DFT results

formula & symmetry & functional & result \\
\hline
Cr2Li5O10V3 & P-1 & r2SCAN+U shifted to the HSE06 gap & principal index of refraction at λ = 589 nm with vibration direction 13° from c 2.12; refractive index at 589 nm in a direction 49° from the a axis 2.15; refractive index for 589 nm light polarised at an angle of 38° to the b-axis 2.24 \\
C8H6BrNS2 & P21 & r2SCAN+rVV10 & effective mass of holes in the b direction 2.0 m0; effective hole mass along a direction tilted 2° from the c axis 38 m0 \\
Ca2NiO6V & P21/m & r2SCAN+U & C44 105 GPa; C55 36.4 GPa; C66 95.3 GPa; C15 2.9 GPa; C25 -4.5 GPa; C35 10.1 GPa \\
NbRbS4Sr & P21/m & r2SCAN+rVV10 & distance between the nearest niobium and sulfur atoms 2.27 Å; distance between the nearest strontium and sulfur atoms 3.02 Å; distance between the nearest rubidium and sulfur atoms 3.35 Å \\
BaAu2Al2 & I4/mmm & DFT (r2SCAN) & 5p-projected electron count per Ba site in the occupied bands 6.0; occupied Ba 5p band center relative to the Fermi level -13.48 eV; 5d-projected electron count per Au site in the occupied bands 9.6; occupied Au 5d band center relative to the Fermi level -5.19 eV; 3p-projected electron count per Al site in the occupied bands 2.4; occupied Al 3p band center relative to the Fermi level -3.22 eV \\
ScHf2Zr3N6 & C2/m & DFT (r2SCAN) & average Sc Bader charge 1.78 e; average Hf Bader charge 2.15 e; average Zr Bader charge 1.93 e; average N Bader charge -1.98 e \\
Ga2Ni2ScY & P-3m1 & DFT (r2SCAN) & average volume of yttrium atoms by Bader partitioning 15.9 Å3; average volume of scandium atoms by Bader partitioning 10.5 Å3; average volume of nickel atoms by Bader partitioning 18.4 Å3; average volume of gallium atoms by Bader partitioning 19.4 Å3 \\
Ni5Sc & P6/mmm & DFT (r2SCAN) & C11 287 GPa; C12 125 GPa; C13 104 GPa; C33 358 GPa; C44 76.6 GPa \\